Calculated properties

Compound & Symmetry & Functional & Result \\
\hline
PdAuF$_6$ & P$\bar{1}$, #2 & r2SCAN+rVV10 & first-neighbor distance r(Pd–F) 1.91 Å; first-neighbor distance r(Au–F) 2.09 Å \\
Ag$_3$SiF$_7$ & Cm, #8 & r2SCAN & first-neighbor distance r(Si–F) 1.67 Å; first-neighbor distance r(Ag–F) 2.22 Å \\
Yb$_2$O$_2$(CN$_2$) & P$\bar{3}$m1, #164 & r2SCAN & first-neighbor distance r(C–N) 1.23 Å; first-neighbor distance r(Yb–O) 2.19 Å \\
ordered Sb$_2$Se$_{1.5}$S$_{1.5}$ & Pmc2$_1$, #26 & r2SCAN+rVV10 & first-neighbor distance r(Sb–S) 2.53 Å; first-neighbor distance r(Sb–Se) 2.60 Å \\
Zr$_3$S & Cmcm, #63 & r2SCAN & first-neighbor distance r(Zr–S) 2.67 Å \\
Mg$_2$Ni$_3$O$_8$ & C2/m, #12 & r2SCAN+U & first-neighbor distance r(Ni–O) 1.83 Å; first-neighbor distance r(Mg–O) 2.02 Å \\
beta-PrZnPO & R-3m & r2SCAN & first-neighbor distance r(Pr–O) 2.40 Å; first-neighbor distance r(Zn–P) 2.41 Å \\
YScSi$_2$O$_7$ & C2, #5 & r2SCAN & first-neighbor distance r(Si–O) 1.62 Å; first-neighbor distance r(Sc–O) 2.11 Å; first-neighbor distance r(Y–O) 2.22 Å \\
ordered MgTe$_{0.2}$Se$_{0.8}$ & P3m1, #156 & r2SCAN+rVV10 & first-neighbor distance r(Mg–Se) 2.57 Å; first-neighbor distance r(Mg–Te) 2.71 Å \\
SrAu2Se2 & I41/amd & r2SCAN+rVV10 & first-neighbor distance r(Au–Se) 2.43 Å; first-neighbor distance r(Sr–Se) 3.12 Å \\
Ce2Br5 & P21/m & r2SCAN+U & first-neighbor distance r(Ce–Br) 3.00 Å \\
CsNaS & P4/nmm, #129 & r2SCAN+rVV10 & first-neighbor distance r(Na–S) 2.81 Å; first-neighbor distance r(Cs–S) 3.56 Å \\
MgIn$_2$GeN$_4$ & I$\bar{4}$2m, #121 & r2SCAN & first-neighbor distance r(Ge–N) 1.88 Å; first-neighbor distance r(Mg–N) 2.12 Å; first-neighbor distance r(In–N) 2.15 Å \\
TlBiS$_2$ & R$\bar{3}$m, #166 & r2SCAN+rVV10 & first-neighbor distance r(Bi–S) 2.84 Å; first-neighbor distance r(Tl–S) 3.17 Å \\
LaPtSbO$_6$ & P312, #149 & r2SCAN & first-neighbor distance r(Sb–O) 2.00 Å; first-neighbor distance r(Pt–O) 2.02 Å; first-neighbor distance r(La–O) 2.44 Å \\
YOF & Fddd, #70 & r2SCAN & first-neighbor distance r(Y–F) 2.23 Å; first-neighbor distance r(Y–O) 2.26 Å \\
Na$_3$Ni(CO$_3$)(PO$_4$) & P2$_1$/m, #11 & r2SCAN+U & first-neighbor distance r(C–O) 1.28 Å; first-neighbor distance r(P–O) 1.53 Å; first-neighbor distance r(Ni–O) 2.03 Å; first-neighbor distance r(Na–O) 2.27 Å \\
ordered Mg$_{0.5}$Zn$_{0.5}$Se & Pna2$_1$, #33 & r2SCAN+rVV10 & first-neighbor distance r(Zn–Se) 2.45 Å; first-neighbor distance r(Mg–Se) 2.56 Å \\
ZnIn$_2$SeS$_3$ & P1, #1 & r2SCAN+rVV10 & first-neighbor distance r(Zn–S) 2.34 Å; first-neighbor distance r(Zn–Se) 2.46 Å; first-neighbor distance r(In–S) 2.47 Å \\
MgCrVO4 & Imma & r2SCAN+U & first-neighbor distance r(Mg–O) 1.97 Å; first-neighbor distance r(Cr–O) 2.00 Å; first-neighbor distance r(V–O) 2.01 Å \\
ZnFeGaO4 & Imma & r2SCAN+U & first-neighbor distance r(Zn–O) 1.97 Å; first-neighbor distance r(Ga–O) 1.99 Å; first-neighbor distance r(Fe–O) 2.02 Å \\
monoclinic C4H3AgN2O & P21/c & r2SCAN+rVV10 & first-neighbor distance r(C–H) 1.08 Å; first-neighbor distance r(C–O) 1.25 Å; first-neighbor distance r(C–N) 1.33 Å; first-neighbor distance r(Ag–N) 2.18 Å \\
Ga$_3$AsTe$_2$Se & Cm, #8 & r2SCAN+rVV10 & first-neighbor distance r(Ga–Se) 2.34 Å; first-neighbor distance r(Ga–As) 2.44 Å; first-neighbor distance r(Ga–Te) 2.61 Å \\
NdVO$_3$ & P$\bar{1}$, #2 & r2SCAN+U & first-neighbor distance r(V–O) 1.98 Å; first-neighbor distance r(Nd–O) 2.34 Å \\
CoSnO$_3$ & R3c, #161 & r2SCAN+U & first-neighbor distance r(Co–O) 2.04 Å; first-neighbor distance r(Sn–O) 2.04 Å \\
ScCrTeO$_6$ & P$\bar{3}$1c, #163 & r2SCAN+U & first-neighbor distance r(Te–O) 1.93 Å; first-neighbor distance r(Cr–O) 1.98 Å; first-neighbor distance r(Sc–O) 2.15 Å \\
orthorhombic GaLa3OS5 & Pnma & r2SCAN & first-neighbor distance r(Ga–S) 2.22 Å; first-neighbor distance r(La–O) 2.41 Å; first-neighbor distance r(La–S) 2.88 Å \\
ordered Sr$_{0.75}$Ca$_{0.25}$S & Cmmm, #65 & r2SCAN+rVV10 & first-neighbor distance r(Ca–S) 2.91 Å; first-neighbor distance r(Sr–S) 2.97 Å \\
SrPt$_4$P$_6$ & C2/c, #15 & r2SCAN & shortest P–P bond length 2.20 Å; first-neighbor distance r(Pt–P) 2.36 Å; first-neighbor distance r(Sr–Pt) 2.83 Å \\
Mg$_2$BN$_2$Cl & Pbca, #61 & r2SCAN & first-neighbor distance r(B–N) 1.33 Å; first-neighbor distance r(Mg–N) 2.04 Å; first-neighbor distance r(Mg–Cl) 2.57 Å \\
Ca2PtN2 & I4/mmm & r2SCAN & first-neighbor distance r(Pt–N) 1.91 Å; first-neighbor distance r(Ca–N) 2.42 Å \\
Nb5Se4 & I4/m & r2SCAN & first-neighbor distance r(Nb–Se) 2.61 Å \\